DFT (r2SCAN) run on NiRhMo (space group P6_3/mmc, hexagonal) (remark: doubtful; without LO-TO splitting) finished: ω_max(Γ) = 256 1/cm
DFT (r2SCAN) run on NaLiCdO2 (space group P3m1), +3% biaxial strain in the (11-20) plane finished: unit-cell edge length a = 3.442 Å, lattice parameter c = 6.421 Å, volumetric mass density = 4.509 g cm⁻³, mean nearest-neighbour distance = 2.152 Å, shortest O nearest-neighbour distance = 1.954 Å, largest O–ligand distance in the first coordination shell = 2.468 Å
r²SCAN+D3(BJ) run on WTaS4 (space group P1, triclinic) finished: V/N = 19 Å³/atom
PET-OMAD-S+D3(BJ) (machine-learned potential) run on Bi2O2S (space group Pnnm, orthorhombic), under an applied pressure of 12 GPa finished: V/N = 15 Å³/atom
DFT (PBEsol) run on TaAlO4 (space group F-43m, cubic) (remark: without LO-TO splitting) finished: ω_max(Γ) = 1057 1/cm
DFT (r2SCAN) run on RbSnP (space group R3m) finished: electron band mass = 0.15 m_e
DFT (r2SCAN) run on Cs2TeI4Cl2 (space group I4/mmm) finished: electron band mass = 0.41 m_e
DFT (r2SCAN) run on GaAlF6 (space group R-3, rhombohedral) finished: static dielectric constant ε_0 = 5